DFT results

aqueous [TiO(NH3)(H2O)4]²⁺, octahedral, singlet by ωB97M-V/SMD//B3LYP-D4 with no outer waters => Ti–N(ammine) Wiberg bond order 0.42, Ti–O(oxo) Wiberg bond order 2.10, lowest Ti–OH2 Wiberg bond index 0.18, largest Ti–water Wiberg bond order 0.41